DFT results

1. barium rhodium niobium oxide (Ba₂RhNbO₆) [Fm-3m]: DFT (PBEsol) bulk elastic modulus 182 GPa
2. CaRh2GaGe [I4mm]: DFT (PBEsol) (remark: without LO-TO splitting) top zone-centre optical mode 272 cm^-1
3. BeZnSn2N4 [I-4]: PET-MAD-S 1.6+D3(BJ) (machine-learned potential) bulk elastic modulus 160 GPa
4. sodium hydrogen selenide (NaHSe) [P2₁/m]: DFT (r2SCAN) calculated E_g (direct) 3.219 eV